Calculated properties

Crystal & Case & Functional & Remark & Bader charge on core-ionised O, counting the hole's positive charge [e] & Core-hole-induced increase in the adsorbate's Bader electron count (overestimates CT) \\
\hline
dried non-crystalline SiO$_2$ with strained, surface-exposed Si and free OH at an areal density of 1.4 nm⁻² & O atom (bonded to C, and to Si of the surface) of intact adsorbed MeCHO, adsorbed at a surface density of 0.69 × 10¹⁴ per cm² & r2SCAN on r2SCAN+rVV10 geometries & one small patch, and a learned potential made the glass; the surface is metastable, as it has a lower form; at best metastable, as a reacted form is lower; less sure, as electrons probably drifted into a level that the hole pulls down & -0.75 & 0.26 \\